Computed values

- TiNi3 [R-3m]: GGA-PBE net magnetization 0.0 μB per atom